Calculated properties

crystal	symmetry	functional	result
BiCuF8	P-1	HSE06+D3	mean atomic volume 15 Å³ per atom
LaInPo	P4/nmm	PBEsol	mass density 8.12 g/cc; energy relative to competing phases 100 meV per atom; density of states at the Fermi level 0.54 per eV per atom
SrLaAgTe3	Pnma	r2SCAN	B_0 35 GPa
Ti3Ru3Pt2	P2/m	r2SCAN	E_f -0.7 eV/atom